Q: What does r2SCAN give for a self-supporting film (orientation (110), thickness 2.95 nm) of RuAl (space group Pm-3m) (thickness: 14 atomic layers, adsorbate: N (ordered, top side only), coverage: 7.9 atoms/nm²) (remark: magnetic here, unlike the bulk, perhaps spuriously)?
A: The optimized spacing between layers 1 and 2, counted from the top surface is 2.157 Å, the optimized spacing between layers 2 and 3, counted from the top surface is 2.098 Å and the optimized spacing between layers 3 and 4, counted from the top surface is 2.114 Å.

Task: estimate the r2SCAN result for a self-supporting film (orientation (110), thickness 1.13 nm) of CoSi2 (space group Fm-3m) (6 ML thick).
Answer: optimized spacing between layers 1 and 2, counted from the top surface 1.834 Å, optimized spacing between layers 2 and 3, counted from the top surface 1.891 Å and optimized spacing between layers 3 and 4, counted from the top surface 1.866 Å